Within ωB97M-V//ωB97X-D3(BJ), the gas-phase oxidative addition Pt(CH3)2(cod) + CH4 → PtH(CH3)3(cod) (cod: 1,5-cyclooctadiene) is found to have an Eckart tunneling correction factor for the highest transition state at 100 °C of 1.8, an Eckart tunneling correction factor for the highest transition state at 200 °C of 1.4, an Eckart tunneling correction factor for the highest transition state at 300 °C of 1.3 and an Eckart tunneling correction factor for the highest transition state at 400 °C of 1.2.

Within ωB97M-V//ωB97X-D3(BJ), the gas-phase ligand exchange Ti(N(CH3)2)4 + Si2H6 → TiH(N(CH3)2)3 + CH3N(CH3)SiH2SiH3 is found to have an Eckart tunneling correction factor for the highest transition state at 100 °C of 1, an Eckart tunneling correction factor for the highest transition state at 200 °C of 1, an Eckart tunneling correction factor for the highest transition state at 300 °C of 1 and an Eckart tunneling correction factor for the highest transition state at 400 °C of 1.

the gas-phase ligand exchange Ni(CH2CHCH2)Cp + AlCl3 → Ni(CH2CHCH2)Cl + AlCpCl2 was studied in ωB97M-V//ωB97X-D3(BJ), where its Eckart tunneling correction factor for the highest transition state at 100 °C equals 1, its Eckart tunneling correction factor for the highest transition state at 200 °C equals 1, its Eckart tunneling correction factor for the highest transition state at 300 °C equals 1 and its Eckart tunneling correction factor for the highest transition state at 400 °C equals 1.

Within ωB97M-V//ωB97X-D3(BJ), the gas-phase ligand-exchange reaction MoF6 + Zn(C2H5)2 → Mo(C2H5)F5 + Zn(C2H5)F is found to have an Eckart tunneling correction factor for the highest transition state at 100 °C of 1, an Eckart tunneling correction factor for the highest transition state at 200 °C of 1, an Eckart tunneling correction factor for the highest transition state at 300 °C of 1 and an Eckart tunneling correction factor for the highest transition state at 400 °C of 1.

Within ωB97M-V//ωB97X-D3(BJ), the gas-phase protolysis Ir(acac)(CO)2 + CH3OH → Ir(CH3O)(CO)2 + Hacac (Hacac: acetylacetone (enol), acac: acetylacetonate) is found to have an Eckart tunneling correction factor for the highest transition state at 100 °C of 1, an Eckart tunneling correction factor for the highest transition state at 200 °C of 1, an Eckart tunneling correction factor for the highest transition state at 300 °C of 1 and an Eckart tunneling correction factor for the highest transition state at 400 °C of 1.

the gas-phase silylation Hf(CH3O)4 + SiH4 → Hf(CH3O)3(SiH3) + CH3OH was studied in ωB97M-V//ωB97X-D3(BJ), where its Eckart tunneling correction factor for the highest transition state at 100 °C equals 1, its Eckart tunneling correction factor for the highest transition state at 200 °C equals 1, its Eckart tunneling correction factor for the highest transition state at 300 °C equals 1 and its Eckart tunneling correction factor for the highest transition state at 400 °C equals 1.

the gas-phase reaction Al(CH3)3 + cyclo[OSiH2OSiH2OSiH2] → Al(OSiH2OSiH2OSiH2CH3)(CH3)2 (second reactant: a molecular model of a siloxane ring of three Si; surface modeled: silica) was studied in ωB97M-V//ωB97X-D3(BJ), where its Eckart tunneling correction factor for the highest transition state at 100 °C equals 1, its Eckart tunneling correction factor for the highest transition state at 200 °C equals 1, its Eckart tunneling correction factor for the highest transition state at 300 °C equals 1 and its Eckart tunneling correction factor for the highest transition state at 400 °C equals 1.

Within ωB97M-V//ωB97X-D3(BJ), the gas-phase protolysis Rh(acac)(cod) + N2H4 → Rh(NH2NH)(cod) + Hacac (Hacac: acetylacetone (enol), acac: acetylacetonate, cod: 1,5-cyclooctadiene) is found to have an Eckart tunneling correction factor for the highest transition state at 100 °C of 1, an Eckart tunneling correction factor for the highest transition state at 200 °C of 1, an Eckart tunneling correction factor for the highest transition state at 300 °C of 1 and an Eckart tunneling correction factor for the highest transition state at 400 °C of 1.

Within ωB97M-V//ωB97X-D3(BJ) (ωB97X-V for some structures), the reaction of WOCl4 with SiH4 to form WO(SiH3)Cl3 and HCl in the gas phase is found to have an Eckart tunneling correction factor for the highest transition state at 100 °C of 1.7, an Eckart tunneling correction factor for the highest transition state at 200 °C of 1.4, an Eckart tunneling correction factor for the highest transition state at 300 °C of 1.2 and an Eckart tunneling correction factor for the highest transition state at 400 °C of 1.2.

the gas-phase ligand exchange SiCl(CH3)3 + Si2H6 → SiHCl(CH3)2 + CH3SiH2SiH3 was studied in ωB97M-V//ωB97X-D3(BJ), where its Eckart tunneling correction factor for the highest transition state at 100 °C equals 1.1, its Eckart tunneling correction factor for the highest transition state at 200 °C equals 1, its Eckart tunneling correction factor for the highest transition state at 300 °C equals 1 and its Eckart tunneling correction factor for the highest transition state at 400 °C equals 1.

Within ωB97M-V//ωB97X-D3(BJ), MoO2Cl2 + HCl → MoO(OH)Cl3 (addition, gas phase) is found to have an Eckart tunneling correction factor for the highest transition state at 100 °C of 1.8, an Eckart tunneling correction factor for the highest transition state at 200 °C of 1.4, an Eckart tunneling correction factor for the highest transition state at 300 °C of 1.3 and an Eckart tunneling correction factor for the highest transition state at 400 °C of 1.2.

Within ωB97M-V//ωB97X-D3(BJ), the gas-phase reaction Si(CH3)3(NHSi(CH3)3) + SiH(NH2)3 → SiH(CH3)3 + Si(CH3)3(NHSi(NH2)3) (second reactant: a molecular model of a hydride on nitride; surface modeled: silicon nitride) is found to have an Eckart tunneling correction factor for the highest transition state at 100 °C of 1, an Eckart tunneling correction factor for the highest transition state at 200 °C of 1, an Eckart tunneling correction factor for the highest transition state at 300 °C of 1 and an Eckart tunneling correction factor for the highest transition state at 400 °C of 1.